Simulation summary

HSE12 predicts that the (10-10) face of Y3RhIn2Al3 [P-62m] (18.5 Å thick) (remark: doubtful) has a density of states within about 0.2 eV of the Fermi energy of 0.437 states/eV per atom.
LDA predicts that V3Sn [P4/mmm] has a density of states within about 0.4 eV of the Fermi energy of 1.006 states/eV per atom.
vdW-DF-cx predicts that a Hf-for-Sn substitution in cubic barium stannate [Pm-3m] (1-in-8 replacement) (remark: doubtful: it includes the strain energy of another functional's geometry) has an energy of substitution of -6.2 eV.
r²SCAN+SOC gives the (100) surface of Mg2Pd5Al [Pbam] (13.5 Å film) a calculated energy gap of 0.0 eV.
r2SCAN gives a Ge-for-As substitution (site 2 of 3) in La2AgCu3As4 [C222] (1-in-12 replacement) a unit-cell parameter a of 6.230 angstrom, a lattice parameter b of 6.197 angstrom, a unit cell dimension c of 9.976 angstrom, an average of the 4 shortest interatomic distances from the doping site of 2.473 angstrom and a change in cell volume per atom of -0.366 %.
r2SCAN predicts that a neutral La vacancy defect (next to 2 Au and 5 Pt) in La4Pt3Au [Pmm2] (simulation box of 32 atoms) has a density of states within about 0.4 eV of the Fermi energy of 0.735 states/eV per atom.
HSE06 gives a neutral Rh vacancy in Hf3Rh2CuGaAl2 [Cm] (27-atom cell, from the pure elements) (remark: doubtful: it includes the strain energy of another functional's geometry) an E_form of 3.1 eV.
r2SCAN gives the (11-20) face of AuCu5Sn6 [R-3] (7.2 Å thick) (remark: doubtful) a density of states within about 0.2 eV of the Fermi energy of 0.603 states/eV per atom.
PBEsol gives Ir3Rh2Cu2 [Imm2] an atomic volume of 13 Å³/atom.
r²SCAN+SOC predicts that a neutral Pd-on-Zn antisite in TiPdZnAl [F-43m] (32-site supercell, all Δμ = 0 relative to the elemental phases) has an E_form of -1.3 eV.
SevenNet-0 (machine-learned potential) gives a Mn-for-Cu substitution in GdAgCu4 [F-43m] (1-in-16 replacement) an energy of substitution of 0.6 eV.
optB88-vdW gives RuPt5Ag4Cu4 [P1] a calculated energy gap of 0.0 eV.